We ran r2SCAN+U on orthorhombic BaCuFeF6 (P2_12_12_1, orthorhombic) (remark: the magnetic order is undecided) and found that its maximum local magnetic moment is 3.40 μB, its J_s is 0.00 T and its energy of the lowest non-ferromagnetic order relative to the ferromagnetic state is -27 meV per magnetic atom.
When monoclinic YNiBO4 (P2_1/m, monoclinic) is calculated with r2SCAN+U, the formation energy from the elements is -2.73 eV/atom.
When triclinic Ti2TaS5 (P-1, triclinic) is calculated with r2SCAN+rVV10, the magnetic moment per atom is 0.00 μB/atom.
We ran r²SCAN on orthorhombic HfOsB2 (Pnma, orthorhombic) and found that its bulk modulus B_0 is 268 GPa.
When AgTiNbO5 (I4/mmm) is calculated with r²SCAN, the density is 4.80 g/cc, the energy relative to the most stable decomposition products is 137 meV/atom and the E_coh is 5.94 eV/atom.
We ran r²SCAN on tetragonal Fe4CoPt3 (P4/mmm, tetragonal) and found that its density is 13.47 g/cc, its energy relative to the most stable decomposition products is 58 meV/atom, its E_coh is 5.31 eV/atom and its electronic DOS g(E_F) is 0.85 per eV per atom.
When WC-type vanadium nitride is calculated with derived from r2SCAN and from the RPA on formation and cohesion (on r2SCAN's orbitals), the absolute difference between the RPA and DFT formation energies is 0.18 eV/atom.
We ran r2SCAN+U on Mn2Au2O5 (P-1) and found that its volume is 12.5 Å^3/atom.
When CuInXeBr4 (P2/c) is calculated with r2SCAN+rVV10, the formation energy from the elements is -0.63 eV/atom.
When cubic Fe6CoPt(111) surface (Pm-3, cubic) is calculated with r²SCAN, the surface energy σ is 2.26 J m-2.
We ran r²SCAN on hexagonal Y7Ge (P6_3/mmc, hexagonal) and found that its volume is 32.1 Å^3/atom.
We ran r2SCAN+rVV10 on monoclinic In2SbTe5 (C2/m, monoclinic) and found that its density is 5.55 g/cc, its energy relative to the most stable decomposition products is 61 meV/atom, its E_coh is 2.82 eV/atom and its electronic DOS g(E_F) is 0.07 per eV per atom.